formula, symmetry, system, method, remark, result
tetragonal SrSnO3, "I4/mcm, #140", -, DFT (LDA), -, formation enthalpy -2.7 eV per atom
1T-SnS2, -, "Sn-site In, 1-in-9 replacement", DFT (LDA), -, calculated HOMO-LUMO energy gap ΔE_HL 0.000 eV
Ge2BiSbTe5, "Cm, #8", -, DFT-PBEsol, doubtful: it includes the strain energy of another functional's geometry, formation enthalpy -0.1 eV per atom
C, "Fd-3m, #227", "(111)-oriented surface, H-passivated thin film, t = 4.1 Å", DFT-PBEsol, -, electron affinity 1.1 eV
CuZnO2, P3m1, -, MACE-MPA-0 (machine-learned potential), -, C44 20.51 GPa
Al2PAs, R3m, "neutral P vacancy, under +1.2% of biaxial strain in the (0001) plane ({111} on the underlying cubic axes), 28-atom cell", r2SCAN+rVV10, -, net spin magnetic moment per cell 1 μ_B; largest local spin magnetic moment μ_spin 0.061 μ_B
ThHg2, P63/mmc, -, DFT-r2SCAN, -, D(E) averaged from about 0.4 eV below to about 0.4 eV above E_F 0.424 states/eV per atom
ZrCuSiAs, "P4/nmm, #129", "(100)-oriented surface, t_film = 9.1 Å", PET-MAD-S 1.6 (machine-learned potential), -, γ_surf 1.8 J/m²
TaW, -, "film, in (100) orientation,, about 10 Å thick, with molybdenum in place of the outermost tantalum", DFT-r2SCAN, doubtful, D(E) averaged from about 0.2 eV below to about 0.2 eV above E_F 1.446 states/eV per atom
YAlO3, "R-3c, #167", "(11-20)-oriented surface, t_film = 10.6 Å", DFT-r2SCAN, -, VBM depth below vacuum 6.8 eV
TiNi3-type ThPd3, P63/mmc, -, DFT-r2SCAN, -, D(E) averaged from about 0.4 eV below to about 0.4 eV above E_F 0.210 states/eV per atom
TiCo, "P4/mmm, #123", -, DFT-PBE, -, cell volume per atom 13 Å³ per atom
ordered Cd0.5Zn0.5Se, "P3m1, #156", "(11-20)-oriented surface, t_film = 6.2 Å", HSE06@PBE, -, VBM depth below vacuum 6.5 eV
In2AlGaAs3Sb, Pm, -, MACE-MPA-0 (machine-learned potential), -, formation enthalpy -0.2 eV per atom
rhombohedral WS2, -, "ultrathin sheet, 2 ML", PBE+D3(BJ), doubtful, electron affinity 3.8 eV
ordered Ge0.5Si0.5O2, "C2221, #20", "(110)-oriented surface, t_film = 10.2 Å", HSE06@PBE, -, calculated VBM–CBM gap 5.7 eV
CaCo2P2, "I4/mmm, #139", "(100)-oriented surface, t_film = 3.8 Å", DFT-PBEsol, -, average distance from each atom to its closest neighbor 2.260 angstrom; vertical distance between the film's topmost and bottommost nuclei 2.105 angstrom; shortest nearest-neighbor distance 2.135 angstrom
Ti2GeSiO8, "C2, #5", "neutral O-site vacancy (site 2 of 4), 24 atoms per supercell, pure elements as reference", DFT-PBEsol, -, defect formation energy 5.5 eV
Si2CGe, "Pmn21, #31", "(100)-oriented surface, t_film = 8.5 Å", revPBE+D3(BJ), -, VBM depth below vacuum 4.7 eV
ordered PbS0.8Se0.2, "C2/m, #12", -, RPBE, -, calculated VBM–CBM gap 0.6 eV
Hf3WO8, Cmmm, "(100) surface, 3.4 Å film", DFT-PBE, -, average distance from each atom to its closest neighbor 1.994 angstrom; vertical distance between the film's topmost and bottommost nuclei 2.585 angstrom; shortest nearest-neighbor distance 1.929 angstrom
Co, -, "film, in (111) orientation,, about 8 Å thick, with palladium in place of the outermost cobalt", DFT-PBE, -, magnetic moment per atom 1.0 Bohr magnetons per atom
ScTaFe2, "Fm-3m, #225", "(110)-oriented surface, t_film = 8.6 Å", DFT-r2SCAN, doubtful: it includes the strain energy of another functional's geometry, γ_surf 2.5 J/m²
ordered Cd0.2Zn0.8Se, "I-4m2, #119", -, PET-OMat-S+D3(BJ) (machine-learned potential), -, cell volume per atom 24 Å³ per atom